Calculated properties

| formula | symmetry | system | functional | result |
|---|---|---|---|---|
| (10-10)-oriented FeCo4Pt surface | P6/mmm | 13.8 Å film | DFT (PBEsol) | WF 4.45 eV |
| 1T-chromium ditelluride | P-3m1 | free-standing 2D crystal, 2 layers | DFT (LDA) | magnetization M 0.79 μB per atom |